At the ωB97M-V/SMD//B3LYP-D4 with no outer waters level, aqueous [Bi(C2H4NO2)2(H2O)3]⁺ (roughly pentagonal bipyramidal, singlet, ligand bound by 2 amine N and 2 carboxyl O; ligand, in any protonation state: glycinate) shows an IAO charge on Bi of 1.71 e, a mean intrinsic atomic orbital charge per glycinate ligand of -0.48 e, an average net charge per water ligand from IAO population analysis of 0.08 e and a net atomic charge of the most positive H from IAO population analysis of 0.426 e.